When MnIr (P4/mmm, tetragonal) is calculated with DFT (LDA), the N(E) within ~0.4 eV of E_F is 0.998 states/eV per atom, the largest local spin magnetic moment μ_spin is 1.530 Bohr magnetons, the MAE (positive for easy axis) is 0.291 meV per atom, the E_MCA/V (easy axis positive) is 3.805 MJ/m³ and the orbital part of the moment on the most strongly magnetic element is 0.039 Bohr magnetons.

When Zn2Au9 (C2/m, monoclinic) is calculated with DFT-r2SCAN, the N(E) within ~0.4 eV of E_F is 0.266 states/eV per atom.